Simulation summary

N diffusion along the coincidence interface of Cu(111) with O-terminated α-quartz SiO2(0001), matched at 4:1 surface cells, rotated by 0°, SiO2 strained by 2.8% and 2.8%
functional: PBEsol
remark: the same calculation in r2SCAN missed its lab check; an idealized interface; some host atoms leave their sites in the lowest form
energy of N in the interstitial position above its ground-state configuration there: 0.30 eV